First-principles data

formula  method  remark  result
gas-phase reaction WO2I → WOI + O  RPBE//PBE0-D3(BJ)  not checked against measurements  Δ_rH(298 K) 696.3 kJ mol⁻¹
gas-phase reaction CH3CN → CH2CN + H  ωB97M(2)//PBE0-D3(BJ)  -  Δ_rH(298 K) 406.0 kJ mol⁻¹
ligand redistribution SiF4(g) + BH3(g) → SiHF3(g) + BH2F(g)  PBE0-D3(BJ)//ωB97X-D3(BJ)  not checked against measurements  Δ_rH(298 K) -10.6 kJ mol⁻¹
gas-phase reaction SiI3OCH(CH2N(CH3)2)(CH3) → CH3N(CH3)CH2CHCH2 + SiI3OH  ωB97M-V//PBE0-D3(BJ)  not checked against measurements  Δ_rH(298 K) 80.9 kJ mol⁻¹
gas-phase reaction Al(CH3CH2CH2CH2)(CH3)2 → Al(CH3) + CH3CH2CH2CH2CH3  RPBE//PBE0-D3(BJ)  not checked against measurements  Δ_rH(298 K) 111.5 kJ mol⁻¹
gas-phase reaction CH3CH(CH3)NC(CH3)NC(CH3)CH3 → CH3C(CH3)NC(CH3)N + CH3CHCH3  PBE0-D3(BJ)  not checked against measurements  Δ_rH(298 K) 306.3 kJ mol⁻¹; reaction entropy at 298 K and 1 bar 208 J/(mol K)
ligand redistribution MoOF4(g) + SiH2Cl2(g) → MoOClF3(g) + SiH2ClF(g)  r2SCAN-D4//ωB97X-D3(BJ)  not checked against measurements  Δ_rH(298 K) -24.6 kJ mol⁻¹
gas-phase reaction Zr(NiPr2)4 → ZrH(NiPr2)3 + iPrN=CMe2  ωB97M(2)//PBE0-D3(BJ)  not checked against measurements  ΔH_rxn at 298 K 133.7 kJ mol⁻¹